| crystal | space group | method | 400–700 nm absorption cross section per volume of a sphere in water in the small-particle limit [μm²/μm³] | 700–1350 nm absorption cross section per volume of a sphere in water in the small-particle limit [μm²/μm³] |
|---|---|---|---|---|
| Ba$_2$BiAs$_2$ (barium bismuth arsenide) | Cmmm | r2SCAN+rVV10 | 11 | 8.3 |
| Sr$_2$AuZnN (strontium gold zinc nitride) | P2$_1$/m | r2SCAN meta-GGA | 24 | 13 |
| Nb$_2$WMo intermetallic | F$\bar{4}$3m | r2SCAN meta-GGA | 11 | 4.1 |
| Mg$_3$AgIn$_2$ intermetallic | P4/mmm | r2SCAN meta-GGA | 7.8 | 1.5 |
| Ba2MgAu3Ga4 | P-4m2 | r2SCAN meta-GGA | 23 | 6.1 |
| YAlGe (yttrium aluminum germanide) | I4/mmm | r2SCAN meta-GGA | 12 | 4.9 |
| Ba2InIrO6 | Fm-3m | r2SCAN meta-GGA | 8.8 | 0.21 |
| Sr$_2$Pt$_3$Zn$_6$ intermetallic | P$\bar{6}$2m | r2SCAN meta-GGA | 22 | 4.4 |
| Ca$_2$GeN | Cmcm | r2SCAN meta-GGA | 25 | 5.3 |
| Ca$_2$Zn$_5$Si$_3$ (calcium zinc silicide) | P4mm | r2SCAN meta-GGA | 9.9 | 7.2 |
| CaLaN4 | C2 | r2SCAN meta-GGA | 47 | 9.5 |
| AcPt$_2$Si$_2$ (actinium platinum silicide) | P4/nmm | r2SCAN meta-GGA | 22 | 7.3 |